When Sc6AlBi2 (P-62m) is calculated with DFT-r2SCAN, the volume-specific absorption cross-section σ_abs/V of a small sphere in H₂O (400–700 nm) is 16 μm²/μm³ and the volume-specific absorption cross-section σ_abs/V of a small sphere in H₂O (700–1350 nm) is 4.7 μm²/μm³.
When HfZrAs₂Se₂ (Imm2, orthorhombic) is calculated with DFT-r2SCAN, the formation energy per atom is -1.23 eV/atom.